We ran DFT-r2SCAN on orthorhombic BaSrCoPdN (#74) and found that its mean distance from Ba to its 2 nearest neighbours is 2.841 Å.
We ran DFT-PBEsol on tetragonal CdSc2Ag (#123) and found that its density of states within about 0.2 eV of the Fermi level is 1.013 states/eV per atom and its mean Fermi velocity is 2.735 10⁵ m/s.
When monoclinic Zn4Pb2Se4TeS (#8) is calculated with PET-MAD-S 1.6 (machine-learned potential) (remark: without LO-TO splitting), the highest zone-center phonon frequency is 326 cm-1.
When rhombohedral GaAl4PSb4 (#160) is calculated with DFT-PBEsol, the shear modulus (Hill average) is 31.36 GPa, the Young's modulus (Hill average) is 79.62 GPa, the elastic constant C11 is 103.9 GPa, the elastic constant C12 is 35.91 GPa, the elastic constant C13 is 31.09 GPa and the elastic constant C33 is 113.8 GPa.
We ran HSE12 on Ti2SiO (R3m) and found that its volume is 12.0 Å³/atom.
When orthorhombic K2PbSb2 (#72) is calculated with DFT-HSE06, the volume is 42.3 Å³/atom.
When orthorhombic GaSc4N5 (#44) is calculated with DFT-r2SCAN, the static dielectric constant is 12.1.
We ran DFT-r2SCAN on monoclinic Li4AgAu3O4 (#12) and found that its lowest optical phonon at the zone centre (negative if imaginary) is 45.95 cm⁻¹, its mean electronic relative permittivity is 7.297 and its long-wavelength refractive index (mean over directions) is 2.701.